Computed values

Crystal & Symmetry & System & Method & Remark & Result & lab value \\
\hline
zirconium hafnium copper nitride (ZrHf$_{2}$CuN) & P4/mmm & - & r2SCAN+SOC & - & DOS within ~0.2 eV of E$_{F}$ 0.417 states/eV per atom & - \\
intermetallic AuInGa$_{2}$ & P4/mmm & - & r2SCAN & - & DOS within ~0.2 eV of E$_{F}$ 0.379 states/eV per atom; ħω_p (directional average) 8.816 eV; unscreened plasma energy in the basal plane 9.028 eV; bare c-axis plasma frequency ω$_{p}$,c 8.376 eV; ρ$_{0λ}$ averaged over transport directions 8.563 10⁻¹⁶ Ω m²; basal-plane ρλ 8.419 10⁻¹⁶ Ω m² & - \\
CuAlCOCl4 & P-1 & +1% uniaxial strain along [100] & r2SCAN+D3(BJ) & - & longest center-to-vertex distance in the Cu coordination polyhedron 1.802 Å; average Poisson strain -0.188 % & - \\
NiAs-type NbS & - & - & r2SCAN & - & basal-plane ρλ 7.529 10⁻¹⁶ Ω m²; out-of-plane (c-axis) ρλ product 8.721 10⁻¹⁶ Ω m² & - \\
HgMg$_{3}$S$_{2}$SeTe & Cm & - & r2SCAN+D4+SOC & - & average volume per atom 26.5 A^3/atom & - \\
intermetallic W$_{2}$Ta & Cmcm & with the lattice vectors of W$_{2}$Mo & r2SCAN & - & DOS within ~0.2 eV of E$_{F}$ 0.379 states/eV per atom & - \\
C$_{2}$N$_{2}$NbTi$_{3}$ & Cmmm & - & PBEsol & without LO-TO splitting & maximum zone-center phonon frequency (no LO-TO splitting) 725 cm-1 & - \\
Au2SiSe3 & Cmc21 & on the lattice of Au2SiS3 & r2SCAN+D3(BJ) & - & lowest Γ-point phonon frequency excluding acoustic modes (imaginary reported as negative) 36.21 cm-1 & - \\
Hg$_{4}$PbSe$_{4}$Te & I-4m2 & - & r2SCAN+SOC & doubtful: the gap is so narrow that the bands may be crossed or inverted & calculated lowest direct band-gap energy E$_{dir}$ 0.126 eV & - \\
CsCuSe & Cmcm & - & AM05 & doubtful: it relaxed to a cell whose proportions differ from the given one's by over 8% & calculated band-gap energy 1.57 eV & - \\
intermetallic Ti$_{2}$NiAg & P4/mmm & - & PBEsol & - & average volume per atom 14.6 A^3/atom & - \\
intermetallic NiAg$_{4}$Al$_{5}$ & P4/mmm & - & r2SCAN & - & D$_{calc}$ 6.722 g cm⁻³; average nearest-neighbour interatomic distance 2.725 Å; a-axis lattice constant 2.882 Å; c-axis length 18.59 Å; average distance from the Ag site to its first coordination shell 2.918 Å & - \\
SrPbSeO6 & P312 & - & r2SCAN & - & average volume per atom 14.3 A^3/atom & - \\
L12 Ni$_{3}$Sn & - & - & PBEsol & - & enthalpy of formation -0.22 eV/atom & Ni3Sn (LT, P63/mmc): formation enthalpy -93.8 kJ/mol, or -0.243 eV/atom (298 K) \\
scandium indium aluminum nitride (Sc$_{2}$InAlN$_{4}$) & R-3m & - & PET-OMAD-S (machine-learned potential) & - & enthalpy of formation -1.27 eV/atom & - \\
CaYGe2 & Amm2, #38 & - & TPSS & - & DOS within ~0.2 eV of E$_{F}$ 0.557 states/eV per atom; Fermi velocity averaged over the Fermi surface 3.722 10⁵ m/s & - \\
Ba2HgAuAs2 & P-6m2 & - & r2SCAN & - & D$_{calc}$ 7.838 g cm⁻³; average nearest-neighbour interatomic distance 2.969 Å; a-axis lattice constant 4.698 Å; ⟨d$_{NN}$⟩ (Hg site, 3-fold coordination) 2.712 Å & - \\
potassium magnesium zirconium sulfide (K$_{2}$MgZrS$_{4}$) & P2/m & - & Hartree-Fock & - & Debye temperature derived from elastic moduli 370.9 K & - \\
BrCl$_{5}$Sr$_{3}$ & Amm2 & - & PBEsol & - & compression modulus 28 GPa & - \\
AsBiCaO$_{6}$ & P312 & -0.5% (11-20) biaxial strain & r2SCAN & - & lowest Γ-point phonon frequency excluding acoustic modes (imaginary reported as negative) 105.3 cm-1; mean clamped-ion dielectric constant 3.958; orientationally averaged refractive index in the long-wavelength limit 1.989 & - \\
ZnCd3S4 & P63mc & - & PET-OMat-S (machine-learned potential) & - & Tr(κ$_{L}$)/3 at 300 K 9.029 W m-1 K-1; phonon thermal conductivity κ$_{ph}$ in the plane normal to c at 300 K 8.530 W m-1 K-1; c-axis κ$_{lat}$ at 300 K 10.03 W m-1 K-1; average lattice thermal conductivity of the isotopically pure crystal at 300 K 9.445 W m-1 K-1 & - \\
intermetallic Mo$_{2}$RhAg & Pmmm & with the lattice vectors of Mo$_{2}$RhNi & r2SCAN & - & lowest Γ-point phonon frequency excluding acoustic modes (imaginary reported as negative) 126.3 cm-1 & - \\
silver aluminum sulfide (AgAlS$_{2}$) & R-3m & - & DD-r2SCANH & - & calculated band-gap energy 2.95 eV & AgAlS2 (chalcopyrite, I-42d): band gap 3.13 eV \\
silver indium gallium telluride (Ag$_{2}$InGaTe$_{4}$) & I-4 & - & rev-vdW-DF2 & doubtful: the pseudopotential, basis or grid may have caused an error & lowest Γ-point phonon frequency excluding acoustic modes (imaginary reported as negative) 17.36 cm-1 & - \\
zirconium palladium nitride (Zr$_{2}$PdN) & R-3m & - & r2SCAN & - & DOS within ~0.2 eV of E$_{F}$ 0.693 states/eV per atom; Fermi velocity averaged over the Fermi surface 3.282 10⁵ m/s; ħω_p (directional average) 4.072 eV; unscreened plasma energy in the basal plane 4.544 eV; ρ$_{0λ}$ averaged over transport directions 12.03 10⁻¹⁶ Ω m²; basal-plane ρλ 9.713 10⁻¹⁶ Ω m² & - \\
C$_{2}$Ge$_{5}$Si$_{6}$Sn & R3m & - & r2SCAN & without LO-TO splitting & maximum zone-center phonon frequency (no LO-TO splitting) 743 cm-1 & - \\
rubidium beryllium chloride (RbBeCl$_{3}$) & Cmc2$_{1}$ & - & r2SCAN+D3(BJ) & - & CBM effective mass 0.45 mₑ & - \\
intermetallic Cu$_{3}$Al$_{5}$ & Amm2 & - & HSE06 & - & calculated band-gap energy 0.00 eV & - \\
Cd3SnSe4 & I-42m & - & r2SCAN & - & harmonic average of the effective mass of holes over crystal directions 0.770 mₑ & - \\
rubidium aluminum silicide (RbAlSi) & P-6m2 & with the lattice vectors of CsAlSi & GAM & without LO-TO splitting & maximum zone-center phonon frequency (no LO-TO splitting) 424 cm-1 & - \\
O$_{8}$Si$_{2}$TiZr & C222 & - & GAM & - & calculated band-gap energy 2.17 eV & - \\
Ge$_{3}$O$_{4}$Sn & P1 & +0.75% (001) biaxial strain & rVV10 & - & lowest Γ-point phonon frequency excluding acoustic modes (imaginary reported as negative) 86.41 cm-1 & - \\